DFT results

We ran r²SCAN on an ultrathin sheet of HgI₂ and found that its lowest optical phonon frequency at Γ (imaginary shown as negative) is 21.11 1/cm.
When hexagonal TiNbAlC (P-6m2) (+2% uniaxial strain along [0001]) is calculated with PET-MAD-S 1.6 (machine-learned potential), the lowest optical phonon frequency at Γ (imaginary shown as negative) is 88.49 1/cm.
We ran DFT-LDA on Li2BiCl5 (I4/m) and found that its lowest optical phonon frequency at Γ (imaginary shown as negative) is -89.40 1/cm.
When an ultrathin sheet of InTe is calculated with GGA-PBEsol, the lowest optical phonon frequency at Γ (imaginary shown as negative) is 31.42 1/cm.
When cubic Y₄Bi₃Sb (Pm-3m) (+4.5% shear strain between [110] and [001]) is calculated with MACE-MPA-0 (machine-learned potential), the lowest optical phonon frequency at Γ (imaginary shown as negative) is 43.80 1/cm.
We ran GGA-PBEsol on rhombohedral LiCu₃O₂ (R-3m) and found that its lowest optical phonon frequency at Γ (imaginary shown as negative) is 68.08 1/cm.
We ran MACE-MPA-0 (machine-learned potential) on hexagonal W₃Mo₅N₈ (P-6m2) and found that its lowest optical phonon frequency at Γ (imaginary shown as negative) is 56.79 1/cm.
When hexagonal GaNbC₂ (P6₃mc) (on the lattice of GaVC2) is calculated with GGA-PBEsol, the lowest optical phonon frequency at Γ (imaginary shown as negative) is 75.59 1/cm.
We ran GGA-PBE on tetragonal Hg₂STe (P4/mmm) (on the lattice of Eu2STe) and found that its lowest optical phonon frequency at Γ (imaginary shown as negative) is -91.08 1/cm.
When hexagonal BiTeCl (P6₃mc) (+1.6% biaxial strain in the (0001) plane) is calculated with PBE+D3(BJ), the lowest optical phonon frequency at Γ (imaginary shown as negative) is 19.95 1/cm.
When tetragonal FeAu₂Ni (P4/mmm) is calculated with EAM (force field) (remark: not the ground state), the lowest optical phonon frequency at Γ (imaginary shown as negative) is 86.75 1/cm.
When rhombohedral BiIn₂GaO₆ (R3) is calculated with MACE-MPA-0 (machine-learned potential), the lowest optical phonon frequency at Γ (imaginary shown as negative) is 97.60 1/cm.
When trigonal WMoN₂ (P3m1) (+2.25% uniaxial strain along [0001]) is calculated with MACE-MPA-0 (machine-learned potential), the lowest optical phonon frequency at Γ (imaginary shown as negative) is 83.71 1/cm.
We ran MACE-MPA-0 (machine-learned potential) on tetragonal HfZrSi₂O₈ (I-4m2) (at 3 GPa) and found that its lowest optical phonon frequency at Γ (imaginary shown as negative) is 139.4 1/cm.
When orthorhombic SiGe (Ama2) (+1.6% uniaxial strain along [100], other dimensions held) is calculated with GGA-PBEsol, the lowest optical phonon frequency at Γ (imaginary shown as negative) is 66.59 1/cm.
We ran PET-OMat-S (machine-learned potential) on cubic Zr₃Hf (Pm-3m) and found that its lowest optical phonon frequency at Γ (imaginary shown as negative) is 91.55 1/cm.
We ran GGA-PBEsol on SnO2 (C2221) and found that its lowest optical phonon frequency at Γ (imaginary shown as negative) is -67.48 1/cm.
When wurtzite InN (-1.5% biaxial strain in the (0001) plane) is calculated with GGA-PBE, the lowest optical phonon frequency at Γ (imaginary shown as negative) is 81.11 1/cm.
We ran GGA-PBEsol on C15 ZrMn₂ and found that its lowest optical phonon frequency at Γ (imaginary shown as negative) is 140.1 1/cm.
When orthorhombic CrMn₂Ni₃P₃ (Amm2) is calculated with PET-OMat-S (machine-learned potential), the lowest optical phonon frequency at Γ (imaginary shown as negative) is 148.0 1/cm.
We ran GGA-PBE on tetragonal SnGeSi₆ (P-42m) and found that its lowest optical phonon frequency at Γ (imaginary shown as negative) is 80.44 1/cm.
We ran GGA-PBEsol on NiAs-type ZrTe (P6₃/mmc) and found that its lowest optical phonon frequency at Γ (imaginary shown as negative) is 129.1 1/cm.
When trigonal Ta₂HfNbCo₆Ge₂ (P3m1) is calculated with MACE-MPA-0 (machine-learned potential), the lowest optical phonon frequency at Γ (imaginary shown as negative) is 62.62 1/cm.
We ran PET-MAD-S 1.6 (machine-learned potential) on trigonal CdHgSeTe (P3m1) and found that its lowest optical phonon frequency at Γ (imaginary shown as negative) is 23.03 1/cm.